Computed values

## CoNi₄ (I4/m), +3% shear strain between [110] and [001]
HISS results
magnetic moment: 0.97 μB/atom

## Mn2In3 (P4/m)
DFT-PBEsol results
remark: not the ground state
magnetic moment: 1.21 μB/atom

## Rb3SeO4F (I4/mcm)
SevenNet-0 (machine-learned potential) results
Voigt–Reuss–Hill shear modulus: 12.70 GPa
polycrystalline Young's modulus (Hill): 32.29 GPa
C11: 35.40 GPa
C12: 14.16 GPa
C13: 18.27 GPa
C33: 41.47 GPa

## ordered SnSe₀.₂₅S₀.₇₅ (Pm)
rev-vdW-DF2 results
volume per atom: 24.9 A^3/atom

## CaBaP₂Te₃Se₃ (P1)
M06-SX results
computed electronic band gap: 2.32 eV

## Ti₂Ni₄ZnAl (P3̄m1), -3.6% uniaxial strain along [1-100], other dimensions held
HISS results
electronic density of states near the Fermi level (within about 0.2 eV): 0.547 states/eV per atom
strain energy per atom: 13.91 meV per atom
σ (uniaxial, tension positive): -10.32 GPa

## CaEuFe4Si4 (Cmmm), -3% biaxial strain in the (010) plane
DFT-PBEsol results
volume per atom: 14.6 A^3/atom

## VCuAl (P4/nmm)
DFT-r2SCAN results
unit cell dimension a: 3.068 Å
cell length c: 8.435 Å
D_calc: 5.918 g/cm3
mean distance to the closest neighbouring atom: 2.508 Å
shortest Al nearest-neighbour distance: 2.543 Å
d_max from Al to its first coordination shell: 3.068 Å